| Crystal | Symmetry | System | Theory | Remark | Result |
|---|---|---|---|---|---|
| TaNbS5 | Pmm2 | - | PBE | doubtful: it relaxed to a cell whose proportions differ from the given one's by over 8% | computed lowest direct band-gap energy E_dir 0.802 eV |
| theta-TaN | - | +1.5% (0001) biaxial strain, out-of-plane dimension fixed | r2SCAN | - | density of states within about 0.2 eV of the Fermi energy 0.035 states/eV per atom |
| BaSrTi2Se6 | #123 | external pressure of 4 GPa | revPBE | doubtful | density of states within about 0.2 eV of the Fermi energy 0.307 states/eV per atom |
| HfZr2TiO8 | #21 | [010]–[100] shear strain: +4.5% | PBEsol | - | minimum optical phonon frequency ω_min at the Γ point (imaginary modes negative) 90.24 cm⁻¹; mean electronic dielectric constant ε∞ 4.878; directionally averaged long-wavelength refractive index 2.208 |